DFT results

When the reaction 2 SiC4H11O3* → SiC4H10O3* + C4H10 + SiH2O3* at a full inhibitor layer of butyltrihydroxysilane (bound by Si(nBu)(OH)3 → SiC4H11O3* + ½ H2; 5.4 per nm²) on bare W(110) surface (supercell area of 1.48 nm²) is calculated with r2SCAN+rVV10 (remark: other bonds change too), the Si–C separation at the saddle point for the bond that breaks is 2.22 Å, the lower bound on ν_imag of the transition state is 1246 cm^-1 and the zero-point energy (ZPE) correction to the activation barrier is -0.16 eV.